First-principles data

rhombohedral Ru3HfBa4O12 (R-3m) by MACE-MPA-0 (machine-learned potential) → bulk modulus 109 GPa
hexagonal PtIrMg4Si2 (11-20) surface (P-6m2), 10.5 Å slab by HSE06 → work function 4.3 eV
orthorhombic PdPtFe5Mn (Amm2), substitutional Ir on the Pt site, 1 in every 4 substituted by r²SCAN → density of states within about 0.4 eV of the Fermi level 0.598 states/eV per atom, spin polarisation near the Fermi level -53.02 %, net spin moment of the cell 77.41 μB, largest spin moment on one atom 3.829 μB
hexagonal InY3O (P63/mmc) by MACE-MPA-0 (machine-learned potential) → elastic constant C44 34.53 GPa, Poisson's ratio (Hill average) 0.233
monoclinic Ga2InCdAu7 (C2) by HSE12 → volume 19 Å³/atom
hexagonal Cd2Dy (P6/mmm) by r²SCAN → density of states within about 0.2 eV of the Fermi level 2.001 states/eV per atom, mean Fermi velocity 1.761 10⁵ m/s, spin polarisation near the Fermi level -73.29 %, largest spin moment on one atom 4.625 μB
AgBr, (110) slab, thickness ≈ 14 Å by revTPSS → ionization energy 5.3 eV
Mg3YZn3 (P63/m), (0001) surface, 4.5 Å film by r²SCAN+D3(BJ)-ATM → work function 4.0 eV
Ga5Al3Se4S4 (P3m1) by r²SCAN0 → calculated widest gap near the Fermi level 2.513 eV, calculated gap between filled and empty levels 2.513 eV
NiSeO3 (Pnma), (100) surface, 5.8 Å film by HISS (remark: not the ground state) → electron affinity 3.8 eV
trigonal SnInPd4Ca2 (P-3m1), neutral Ca antisite on the Sn site, 32-atom cell, chemical potentials of the pure elements by PBEsol → formation energy 0.8 eV
Y3Al4Ge2 (P31m), Sb substituting for Ge, 1 in 6 by vdW-DF-C09 → density of states within about 0.4 eV of the Fermi level 0.423 states/eV per atom